First-principles data

rock-salt silver bromide in Fm-3m, -0.5% (111) biaxial strain by r2SCAN meta-GGA (remark: doubtful) → orientationally averaged effective hole mass (harmonic average) 0.572 mₑ [measured: unstrained AgBr (Fm-3m): hole mass = 1.11 m_e (weighted average)]
Sn2ZrS5Se in P3m1, on the lattice of Sn2PtS5Se by DFT-LDA → orientationally averaged effective hole mass (harmonic average) 0.572 mₑ